DFT results

compound & system & method & remark & minimum Cl–Ir bond distance to the substrate [Å] & length of the longest bond from chlorine to surface iridium [Å] & vertical offset Δz from the highest non-H atom of the pre-adsorption surface [Å] \\
\hline
Ir(111), with a quarter layer of O in fcc hollows (2×2) & Cl atom (bonded to 3 Ir of the surface) of reacted SOCl2 (split into ClOS (on Ir and O) and Cl (on Ir)), coverage 0.98 per nm² & r²SCAN+rVV10 & other products may be lower & 2.45 & 2.61 & 0.7 \\